{"formula": "transition state of the gas-phase oxygen transfer Rh(acac)(CO) + N2O → RhO(acac)(CO) + N2", "case": "singlet path; acac: acetylacetonate", "xc": "ωB97X-D3(BJ)", "remark": "spin-contaminated", "length of the N-O bond being cleaved [Å]": 1.36, "order of the breaking nitrogen-oxygen bond from Mayer analysis": 0.97, "distance between the Rh and O atoms of the bond being made [Å]": 1.95, "Mayer bond order between the bond-forming Rh and O atoms": 0.73}